Simulation summary

| Crystal | Space group | Functional | Net moment [μB/atom] |
|---|---|---|---|
| SrCaU2O8 | R-3m | r2SCAN | 0.0 |
| Na2LaGe4 | Immm | r2SCAN | 0.0 |
| In2O2(TeO3) | P2_1/c | r2SCAN | 0.0 |
| Rh16Pt7Ge | Cm | r2SCAN | 0.0 |